Computed values

Compound, Symmetry, Case, Theory, Remark, Result
Al1 Cu1(110) surface, P4/mmm, t_film = 7.9 Å, DFT (LDA), -, density of states within about 0.2 eV of the Fermi energy 0.469 states/eV per atom
V1 Zn3(111) surface, Pm-3m, t_film = 6.5 Å, LDA (VWN), -, density of states within about 0.2 eV of the Fermi energy 1.406 states/eV per atom
CoNiGeSi, P21, "(100) surface, 13.7 Å film", WC, -, density of states within about 0.2 eV of the Fermi energy 0.549 states/eV per atom
AuAlGa, F-43m, "(110) surface, 8.5 Å film", r2SCAN+D3(BJ), -, density of states within about 0.2 eV of the Fermi energy 0.433 states/eV per atom
ordered Hf0.25Ti0.75N(010) surface, C2/m, t_film = 7.6 Å, DFT (LDA), -, density of states within about 0.2 eV of the Fermi energy 0.554 states/eV per atom
Ag1 F6 Pd1 Rb2(100) surface, I4/mmm, t_film = 9.2 Å, DFT (r2SCAN), -, density of states within about 0.2 eV of the Fermi energy 0.331 states/eV per atom
Pt1 Te1, R-3m, "nanosheet, 4 ML", r2SCAN+D3(BJ), -, density of states within about 0.2 eV of the Fermi energy 0.454 states/eV per atom
Mo3 Nb1 W2(100) surface, C2/m, t_film = 9.5 Å, DFT (PBEsol), -, density of states within about 0.2 eV of the Fermi energy 0.807 states/eV per atom
Mg1 Pb1(100) surface, Pmma, t_film = 8.0 Å, DFT (LDA), "doubtful: the k-mesh, or the interpolation on it, may be too coarse", density of states within about 0.2 eV of the Fermi energy 0.625 states/eV per atom
FeCo2Pt, Pmmm, "(110) surface, 4.2 Å film", DFT (r2SCAN), -, density of states within about 0.2 eV of the Fermi energy 0.795 states/eV per atom; spin polarization near the Fermi level -65.84 %; maximum spin magnetic moment on a single atom 3.107 Bohr magnetons
Fe1 Mn1 P2, Pmn21, -, DFT (PBEsol), -, density of states within about 0.2 eV of the Fermi energy 0.620 states/eV per atom; spin polarization near the Fermi level -49.56 %; maximum spin magnetic moment on a single atom 0.725 Bohr magnetons
ordered W0.75Mo0.25Si2(010) surface, Cmmm, t_film = 11.8 Å, DFT (PBE), -, density of states within about 0.2 eV of the Fermi energy 0.490 states/eV per atom
L12 NiAu3, Pm-3m, "(111) surface, 6.8 Å film", DFT (PBE), doubtful, density of states within about 0.2 eV of the Fermi energy 0.722 states/eV per atom
Ge2 Hf1 Si2 Ti1(110) surface, F222, t_film = 8.6 Å, DFT (PBEsol), -, density of states within about 0.2 eV of the Fermi energy 0.611 states/eV per atom
Pt1 Se2 Te2 Ti1, P3m1, "nanosheet, 2 ML", DFT (PBE), -, density of states within about 0.2 eV of the Fermi energy 0.373 states/eV per atom
CaCu2Si2, I4/mmm, "(100) surface, 6.1 Å film", DFT (PBE), -, density of states within about 0.2 eV of the Fermi energy 0.352 states/eV per atom
Se1 Sn1 Te1(11-20) surface, P3m1, t_film = 6.2 Å, DFT (PBEsol), -, density of states within about 0.2 eV of the Fermi energy 0.327 states/eV per atom
WP2, C2/m, -, PW91, -, density of states within about 0.2 eV of the Fermi energy 0.269 states/eV per atom
PtPb4, Ccce, "(001) surface, 6.7 Å film", DFT (PBE), doubtful, density of states within about 0.2 eV of the Fermi energy 0.636 states/eV per atom
copper (Cu), -, "(0001) slab, around 15 angstroms thick, outermost copper swapped out for palladium", DFT (PBE), -, density of states within about 0.2 eV of the Fermi energy 0.382 states/eV per atom
molybdenum (Mo), -, "(110) surface plane, t_film = 20.1 Å", DFT (r2SCAN), -, density of states within about 0.2 eV of the Fermi energy 0.709 states/eV per atom
C3 Nb1 Ta1 Ti1(010) surface, Imm2, t_film = 8.8 Å, DFT (r2SCAN), -, density of states within about 0.2 eV of the Fermi energy 0.223 states/eV per atom
Mg3 Sn1(111) surface, Pm-3m, t_film = 10.3 Å, DFT (PBEsol), doubtful, density of states within about 0.2 eV of the Fermi energy 0.410 states/eV per atom
N3 Nb1 Zr2(010) surface, Immm, t_film = 4.5 Å, DFT (PBE), doubtful, density of states within about 0.2 eV of the Fermi energy 0.519 states/eV per atom